DFT results

[RPBE + harmonic transition-state theory on rescaled rev-vdW-DF2 geometries and vibrations] outward diffusion of C at the Mo(111) surface, 1.9 C atoms/nm², from its most stable site up to 2.15 Å deep to that on the surface (remark: the same calculation in rev-vdW-DF2 missed its lab check): base-10 logarithm of the rate constant in s⁻¹ at 200 °C = -2.5, base-10 logarithm of the rate constant in s⁻¹ at 300 °C = 0.2, base-10 logarithm of the rate constant in s⁻¹ at 400 °C = 2.1
[r²SCAN+rVV10 + harmonic transition-state theory on rescaled rev-vdW-DF2 geometries and vibrations] inward H diffusion at Ru(10-11), weakest-bound adatom at 10.6 H/nm² coverage (7 per cell), other adatoms staying on the surface, most stable site within 2.15 Å of the surface → most stable site at 2.15–4.3 Å depth, tunneling neglected (remark: not checked against measurements): base-10 logarithm of the rate constant in s⁻¹ at 200 °C = 4.8, base-10 logarithm of the rate constant in s⁻¹ at 300 °C = 6.2, base-10 logarithm of the rate constant in s⁻¹ at 400 °C = 7.3